Computed values

We ran r2SCAN on BaCuAlSi$_{2}$S$_{7}$ (space group P3$_{1}$, trigonal) and found that its calculated VBM–CBM gap is 1.98 eV.
We ran r2SCAN+rVV10 on the hexagonal NbN(10$\bar{1}$0)/SrHfO$_{3}$(010) interface (remark: this method failed a lab check: work of separation) and found that its work of separation per unit area is 1.92 J/m².
We ran r2SCAN+rVV10 on the Co$_{2}$MnSi(110)/ZnAl$_{2}$O$_{4}$(110) interface (remark: this method failed a lab check: work of separation) and found that its work of separation per unit area is 1.53 J/m².
We ran r2SCAN on Sc$_{6}$Sn$_{2}$N (space group Fm$\bar{3}$m, cubic) and found that its bulk elastic modulus is 87 GPa.
As measured, Ti on ZnS has a Schottky barrier for electrons of 1.1 eV (300 K, vacuum cleaved, photoresponse). When the Ti(10$\bar{1}$1)/cubic ZnS(110) interface is calculated with r2SCAN+rVV10 with HSE06 band edges (remark: this method failed a lab check: a barrier's change between two metals on one substrate), the φ$_{Bn}$ is 1.00 eV and the φ$_{Bp}$ is 2.40 eV.
When the NbP(001)/SnF$_{4}$(001) interface is calculated with r2SCAN+rVV10, the shortest nearest-neighbour distance across the interface is 2.06 Å and the interface dipole is -2.36 eV.
When the cubic CdSe(110)/PbSe(110) heterojunction, fit 3 is calculated with r2SCAN+rVV10 with HSE06 band edges, the valence band lineup (CdSe measured from PbSe) is -1.02 eV and the conduction band lineup (CdSe measured from PbSe) is 0.0622 eV.
We ran r2SCAN+rVV10 on the cubic CdS(110)/Y$_{3}$Al$_{5}$O$_{12}$(110) interface and found that its shortest nearest-neighbour distance across the interface is 2.10 Å.
We ran r2SCAN on Pt5InTe2 (space group I4/mmm) and found that its bulk elastic modulus is 45 GPa.
We ran r2SCAN+rVV10 on the hexagonal MoS$_{2}$(0001)/Al$_{4}$CO$_{4}$(010) interface and found that its work of separation per unit area is 0.244 J/m², its shortest nearest-neighbour distance across the interface is 2.97 Å and its interface dipole is 0.194 eV.
We ran r2SCAN+rVV10 on P4/mmm NbIr(100) on Pm-3m ScPt3(110), fit 3 and found that its work of separation per unit area is 6.31 J/m², its shortest nearest-neighbour distance across the interface is 2.75 Å and its contact potential difference Φ(NbIr) − Φ(ScPt$_{3}$) is -1.04 eV.
We ran r2SCAN+rVV10 on the VN(100)/cubic CdS(100) interface and found that its shortest nearest-neighbour distance across the interface is 2.31 Å and its interface dipole is -0.302 eV.